Simulation summary

| Crystal | Space group | Case | Theory | Remark | Result |
|---|---|---|---|---|---|
| K$_3$NbO$_8$ | I$\bar{4}$2m | in the Rb$_3$NbO$_8$ lattice | vdW-DF-cx | doubtful | directionally averaged hole effective mass (harmonic mean) 4.553 m_e |
| Ba$_3$SrZr$_2$O$_8$ | Amm2 | - | GGA-PBE | doubtful | directionally averaged hole effective mass (harmonic mean) 2.018 m_e |
| InAl$_5$Sb$_6$ | P31m | ε$_{biax}$ = +2.4% in the (10$\bar{1}$0) plane, all other strains zero | GGA-PBE | - | directionally averaged hole effective mass (harmonic mean) 0.109 m_e; E$_{strain}$ 12.19 meV/atom; mean in-plane normal stress in the tension-positive convention 2.487 GPa |
| ordered MoS$_{1.5}$Se$_{0.5}$ | P3m1 | +3.6% [1$\bar{1}$00] uniaxial strain, lateral dimensions fixed | PBE+D3(BJ) | - | directionally averaged hole effective mass (harmonic mean) 0.716 m_e; E$_{strain}$ 14.20 meV/atom; uniaxial stress (+ tensile, − compressive) 7.041 GPa |
| Zn3In2GeO8 | Cm | - | LDA | - | directionally averaged hole effective mass (harmonic mean) 2.898 m_e |
| Pb$_2$HfTiO$_6$ | R3m | - | r²SCAN | - | directionally averaged hole effective mass (harmonic mean) 0.607 m_e |
| NaGaSe$_2$ | I$\bar{4}$2d | - | PBEsol+D3 | - | directionally averaged hole effective mass (harmonic mean) 0.448 m_e |
| Hf2SSe3 | P3m1 | +2.4% uniaxial strain along [11-20] | GLLB-SC | - | directionally averaged hole effective mass (harmonic mean) 0.301 m_e |
| ordered Sn$_{0.75}$Si$_{0.25}$O$_2$ | C2 | - | r²SCAN | - | directionally averaged hole effective mass (harmonic mean) 2.248 m_e |
| Ga$_4$Al$_2$P$_5$As | Cm | +1% equibiaxial strain in (001) | r²SCAN | - | directionally averaged hole effective mass (harmonic mean) 0.317 m_e |
| MgZn$_3$S$_3$Se | R3m | uniaxially strained by +1.5% along [1$\bar{1}$00] | PBE+D3(BJ) | - | directionally averaged hole effective mass (harmonic mean) 0.391 m_e |
| HfSi$_3$C$_4$ | P3m1 | at a pressure of 3 GPa | GGA-PBEsol | - | directionally averaged hole effective mass (harmonic mean) 0.362 m_e |
| ordered HgBr$_{0.5}$I$_{0.5}$ | I4mm | +2% equibiaxial strain in (110) | LDA | - | directionally averaged hole effective mass (harmonic mean) 0.470 m_e; E$_{strain}$ 6.415 meV/atom; mean in-plane normal stress in the tension-positive convention 1.589 GPa |
| W$_2$Mo$_2$S$_3$Te$_5$ | Pm | +1.5% [100] uniaxial strain, lateral dimensions fixed | r²SCAN+D3(BJ) | - | directionally averaged hole effective mass (harmonic mean) 1.562 m_e; E$_{strain}$ 2.353 meV/atom; uniaxial stress (+ tensile, − compressive) 2.271 GPa |
| ordered In$_{0.4}$Ga$_{0.6}$P | R3m | - | AM05 | - | directionally averaged hole effective mass (harmonic mean) 0.215 m_e |
| LaScO$_3$ (lanthanum scandate) | C2/m | - | r²SCAN | - | directionally averaged hole effective mass (harmonic mean) 1.703 m_e |
| Si3Ge3N8 | Pm | +1% biaxial strain in the (001) plane | GGA-PBE | - | directionally averaged hole effective mass (harmonic mean) 1.253 m_e; mean in-plane normal stress in the tension-positive convention 3.790 GPa |
| Sn3Se4S2 | - | sheet, +1% uniaxial strain in its plane, at right angles to a shortest lattice vector | r²SCAN | - | directionally averaged hole effective mass (harmonic mean) 0.450 m_e; E$_{strain}$ 0.810 meV/atom; uniaxial stress (tension positive) 0.646 N/m |
| Ga$_6$AlAs$_7$ | R3m | +3% [1$\bar{1}$00] uniaxial strain, lateral dimensions fixed | GGA-PBEsol | doubtful: the gap is so narrow that the bands may be inverted | directionally averaged hole effective mass (harmonic mean) 0.052 m_e |
| ScInAl2O6 | R3 | -1.5% uniaxial strain along [0001] | WC | doubtful | directionally averaged hole effective mass (harmonic mean) 1.032 m_e |
| SnS$_2$ (tin(IV) sulfide) | - | two-dimensional (2D) nanosheet, +1.5% in-plane biaxial strain | LDA | - | directionally averaged hole effective mass (harmonic mean) 0.448 m_e; E$_{strain}$ 4.405 meV/atom; average in-plane stress (tensile positive) 1.358 N/m |
| La$_2$YAlO$_6$ | C2/m | - | r²SCAN | - | directionally averaged hole effective mass (harmonic mean) 1.360 m_e |
| LuBiAl2O6 | R3 | +2.4% biaxial strain in the (0001) plane | mBJ | - | directionally averaged hole effective mass (harmonic mean) 1.764 m_e |
| Hf$_2$GeSiO$_8$ | I$\bar{4}$ | - | GGA-PBE | doubtful | directionally averaged hole effective mass (harmonic mean) 1.469 m_e |
| CdBeSSe | R3m | - | PBE+rVV10L | - | directionally averaged hole effective mass (harmonic mean) 0.348 m_e |
| AlInO$_3$ | R3c | - | GGA-PBEsol | - | directionally averaged hole effective mass (harmonic mean) 2.688 m_e; arithmetic mean of the Voigt and Reuss shear moduli 101.8 GPa; E$_{Hill}$ 257.1 GPa; elastic tensor component C$_{11}$ 375.9 GPa; elastic tensor component C$_{12}$ 155.3 GPa |
| Y$_3$InN$_4$ | I4/mmm | - | LDA | - | directionally averaged hole effective mass (harmonic mean) 0.316 m_e |
| YSc$_2$GaN$_4$ | I$\bar{4}$m2 | - | GGA-PBE | - | directionally averaged hole effective mass (harmonic mean) 0.289 m_e |
| SiO$_2$ (silicon dioxide) | Pna2$_1$ | - | GGA-PBEsol | - | directionally averaged hole effective mass (harmonic mean) 2.801 m_e |
| ordered Cd$_{0.2}$Zn$_{0.8}$S | I$\bar{4}$m2 | in the CdZn$_4$Se$_5$ lattice | GGA-PBE | - | directionally averaged hole effective mass (harmonic mean) 0.317 m_e |
| ZrPtS$_4$ | P2/m | -3% equibiaxial strain in (100) | rev-vdW-DF2 | - | directionally averaged hole effective mass (harmonic mean) 0.553 m_e; E$_{strain}$ 17.64 meV/atom; mean in-plane normal stress in the tension-positive convention -4.791 GPa |
| Sn9Pb3O16 | C222 | - | PW91 | doubtful: the gap is so narrow that the bands may be inverted | directionally averaged hole effective mass (harmonic mean) 0.936 m_e |